| Formula | Symmetry | System | Method | Remark | Result |
|---|---|---|---|---|---|
| MgAu2Ga | P63/mmc | (10-10) surface, 7.6 Å film | LDA | - | work function 4.49 eV |
| Pd$_{3}$PtGe$_{2}$(001) surface | C2/c | 5.7 Å slab | BLYP | - | density of states N(E) averaged over approximately E$_{F}$ ± 0.2 eV 0.502 states/eV per atom |
| Y$_{3}$In$_{3}$TiS$_{8}$ | R$\bar{3}$m | - | SOGGA11 | - | calculated E$_{LUMO}$ − E$_{HOMO}$ 0.000 eV |
| CrCo$_{2}$Ge | Cmmm | - | r2SCAN | - | total magnetic moment per atom 1.00 Bohr magnetons per atom |
| Mg$_{2}$PtPd$_{3}$(010) surface | Cmmm | 18.2 Å slab | PET-OMAD-S (machine-learned potential) | - | specific surface energy 1.36 J m⁻² |
| ZnIn$_{5}$Ga$_{4}$(100) surface | C2/m | 8.4 Å slab | HSE06 | - | calculated band gap 0.00 eV |
| Ta$_{3}$Nb$_{4}$Co$_{6}$(10$\bar{1}$1) surface | R$\bar{3}$m | 8.4 Å slab | r2SCAN | - | work function 4.16 eV |
| TiCo$_{2}$Pt | P4/mmm | neutral $\mathrm{Co_{Pt}}$ center, 32-atom simulation cell, with respect to the elemental phases | PBEsol | doubtful: the cells may be in different spin or electronic states, so their differences needn't come from the stated change | E$_{form}$ 1.35 eV |
| Pd$_{5}$PtCu$_{4}$ | P2/m | - | HSE06 | - | enthalpy of mixing ΔH$_{mix}$ from the R$\bar{3}$m end members Pt$_{3}$Cu$_{2}$ and Pd$_{3}$Cu$_{2}$ 2.060 meV atom⁻¹ |
| Ca2MnBiO6 | C2/m | - | PBEsol+DMFT | not the ground state | largest persistent d-electron local moment in the paramagnet 3.145 μB; largest instantaneous d-shell magnetic moment 3.344 μB |
| Cd$_{5}$Zn$_{2}$Se$_{7}$ | Cm | $\mathrm{P_{Se}}$ center (site 1 of 7), substituted fraction x = 1/21 | LDA | doubtful: it includes the strain energy of another functional's geometry | energy of substitution 1.88 eV |
| antifluorite magnesium silicide(311) surface | - | 17.2 Å slab | HSE06 | doubtful: it includes the strain energy of another functional's geometry | specific surface energy 1.26 J m⁻² |
| Hf$_{2}$TiSiO$_{8}$ | I$\bar{4}$m2 | $\mathrm{Bi_{Ti}}$ center, substituted fraction x = 1/4 | AM05 | - | total spin moment per cell 0.999 μB; maximum site-projected spin moment 0.269 μB |
| CrCo$_{7}$ | P$\bar{6}$m2 | neutral $\mathrm{Vac_{Co}}$ center (site 3 of 3), Co-rich limit, 24-atom supercell | r2SCAN | doubtful | E$_{form}$ 3.00 eV |
| Y2In2SeS5 | Cm | - | rev-vdW-DF2 | - | enthalpy of mixing ΔH$_{mix}$ from the P3m1 end members YInSe$_{3}$ and YInS$_{3}$ 16.43 meV atom⁻¹ |
| Mn$_{3}$Fe$_{2}$Co | Cmm2 | - | MEAM (force field) | without LO-TO splitting | highest phonon wavenumber at q = 0 (without LO–TO splitting) 261 1/cm |